CH2CHCCH/Rh(211) / r2SCAN+rVV10//rev-vdW-DF2 (remark: the same calculation in rev-vdW-DF2 missed its lab check on binding energies; the slab's lower magnetic state isn't used) / harmonic free energy of adsorption at 10 Pa (200 °C) -2.95 eV / harmonic free energy of adsorption at 10 Pa (300 °C) -2.64 eV / harmonic free energy of adsorption at 10 Pa (400 °C) -2.33 eV
reaction Co(iPr-dad)2(g) + SiH3N(CH3)2(g) → CoSi(s) + 2 CH3CH(CH3)NCCHNC(CH3)CH3(g) + CH3NCH2(g) + 4 H2(g), iPr-dad: 1,4-diisopropyl-1,4-diazabutadiene / optB88-vdW//rev-vdW-DF2 (remark: this method missed its lab check, putting depositions too far uphill) / electronic reaction energy 4.13 eV / reaction free energy with each gas at 1 bar (200 °C) -0.19 eV / reaction free energy with each gas at 1 bar (300 °C) -0.94 eV / reaction free energy with each gas at 1 bar (400 °C) -1.69 eV
Sc- and F-doped o-HfO2 (Pca2₁), Sc on 12.5% of cation sites and F on 6.25% of anion sites, stress-free, single Hf28Sc4O60F4 special quasirandom structure, collective polarization reversal through the nonpolar tetragonal intermediate / r2SCAN meta-GGA (remark: not checked against measurements; the tetragonal structure is distorted) / switching barrier 85.4 meV per formula unit / energy of the reversed state relative to the start, with the dopants left in place 4.7 meV per formula unit / spontaneous polarization (half the charge switched along c) 47.8 μC/cm²
SiO2-covered Si(110), O atom (bonded to 2 Si at 1.62 Å with an angle of 149°; 1.6 Å from the defect's centre; 1.8 Å into the amorphous SiO2 from the interface) at a Si dangling bond (backed by two O and one Si) (charge 0; spin moment 1 μB; 1.4 Å into the amorphous SiO2 from the interface) in a stack / r2SCAN ΔSCF on HSE06 geometries (remark: atoms' shifts narrowly missed their lab check; one small model of the interface; the mean of any spin-split line) / core-level O 1s binding-energy shift (relative to the same atom without the defect) -0.09 eV
bare TiN(100) surface, N atom (bonded to 2 C and Zr, and to Ti of the surface; N-C 1.46 to 1.47 Å, N-Zr 2.33 Å, N-surface Ti 2.26 Å; one of 2 alike) of intact adsorbed ZrCp(NMe2)3, coverage = 0.86/nm2 / r2SCAN ΔSCF on r2SCAN+rVV10 geometries (remark: not checked against measurements; the hole is probably overscreened in this small cell) / core-level N 1s binding-energy shift (relative to N bonded to 2 C and Zr in gaseous ZrCp(NMe2)3, after adding the adsorbate-free surface's work function) -1.14 eV / final-state (screening) part of the N 1s shift (relative to N bonded to 2 C and Zr in gaseous ZrCp(NMe2)3, after adding the adsorbate-free surface's work function) -1.90 eV
atomic nitrogen incorporated interstitially just below the Al-terminated (100) facet of RuAl, N in its lowest-energy position at depths up to 2.15 Å, 1.4 atoms nm⁻² / rev-vdW-DF2 (remark: this method missed its lab check on pure metals) / absorption energy (N taken from gaseous NH3 minus 3/2 H2, negative if exothermic) 1.91 eV / energy relative to N on the surface 1.76 eV
bare monoclinic HfO2(-111), one impact of a neutral 50 eV Ar atom, incident along the normal, aimed at a point 0.1 Å from the highest atom, which is O, on a line that passes 0.10 Å from O at the top and 1.82 Å from Hf 0.9 Å below the top, slab at 0 K / r2SCAN+rVV10 on r2SCAN geometries (remark: not checked against measurements; one trajectory, not a mean) / lasting energy change (of the relaxed slab and whatever left it, at rest, over the untouched slab and the free projectile) 1.42 eV
amorphous InGaZnO4 (cooled at 3 K/ps), Zn atom (bonded to 3 O; to 4 O without the defect; 3.18 Å from the defect) at interstitial H (charge -1; as a hydroxyl; nearest metals In at 2.5 Å, In at 2.5 Å, In at 2.7 Å, Zn at 2.8 Å and Zn at 2.8 Å) / HSE06 on r2SCAN geometries (remark: such values missed their lab check; a learned potential made the glass; it may ionize in a larger cell; metals trap two of the electrons, and in HSE06 such forms are almost never as stable as charge +1; includes a lasting rearrangement of the glass) / quadrupole coupling C_Q of ⁶⁷Zn 47.9 MHz